Calculated properties

Ag3MnP2O8 (P-1, No. 2), neutral manganese on the phosphorus site, pure-element reservoirs, 42-atom supercell / r2SCAN / formation energy 3.5 eV
Co8Si (I4/mmm), (110) surface, 10.4 Å film / PBEsol / work function 4.9 eV
Y4Lu4C3N (C2/m, No. 12) / PBEsol / formation energy -0.6 eV per atom
ordered WS1.5Te0.5 (C2/m, No. 12), 2D slab, 1L nanosheet / GW (G0W0@r²SCAN) / calculated band gap 2.5 eV
CuHg2BSe4 (I-4, No. 82), zinc at the boron position, substituted fraction x = 1/5 / LDA (remark: doubtful: it includes the strain energy of another functional's geometry) / substitution energy -0.8 eV
ordered HfSnS1.5Se2.5 (P3m1, No. 156), neutral tin on the hafnium site (site 1 of 2), pure-element reservoirs, 36-atom supercell / PET-OMAD-S+D3(BJ) (machine-learned potential) / formation energy 3.5 eV
HfZr2Se2Te4 (P1, No. 1) / r2SCAN / density of states within about 0.4 eV of the Fermi level 0.201 states/eV per atom
MnGeSe4 (P2/m, No. 10), 2D slab, layer count 2 / rVV10 / magnetic moment 0.4 μB per atom
Cu7Zn2 (P-62m) / MACE-MPA-0 (machine-learned potential) / volume 13 Å³ per atom
NbW2SnS8 (P3m1, No. 156) / r²SCAN+rVV10 / density of states within about 0.4 eV of the Fermi level 0.226 states/eV per atom
Pt2Cu3 (P42/m, No. 84) / PBEsol / elastic constant C33 280.4 GPa / elastic constant C44 94.25 GPa / Poisson's ratio (Hill average) 0.364 / longitudinal speed of sound in a polycrystal 4.458 km/s / transverse speed of sound in a polycrystal 2.064 km/s / elastic Debye temperature 295.1 K
ZnSnSiO5 (C2/c) / LAK (remark: doubtful: it includes the strain energy of another functional's geometry) / formation energy -2.3 eV per atom
Pt5In (C2/m, No. 12) / HSE06 / density of states within about 0.2 eV of the Fermi level 0.689 states/eV per atom
ordered Sn0.5Ge0.5 (P3m1, No. 156), neutral native tin interstitial, 36 atoms/cell / PBEsol / largest shift of a host atom 2.393 Å
Ni2AgIn2(10-10) surface (P-3m1, No. 164), thickness t = 11.2 Å / r²SCAN+rVV10 (remark: doubtful: it includes the strain energy of another functional's geometry) / surface energy 1.6 J/m²
La6PSb5 (C2/m), (010) surface, 13.5 Å film / PBEsol / surface energy 1.0 J/m²